Within r²SCAN molecular dynamics, the recoil ejection of CuCl from the surface of initially clean Cu(111) surface with Cl at a coverage of 4.6 × 10¹⁴ cm⁻² (kick along the outward normal to the group CuCl as a whole with ligands that it shared with its neighbours, which has 9 Cu-Cu and 2 Cl-Cu bonds to the surface and whose Cu lies 1.82 Å below the highest atom, 0.66 nm² cell at 0 K) (remark: not checked against measurements) is found to have an outward kinetic energy left to the CuCl once it has escaped (estimated after a recoil of 5.135 eV) of 0.32 eV and an outward kinetic energy left to the CuCl once it has escaped (estimated after a recoil of 7.083 eV) of 2.34 eV.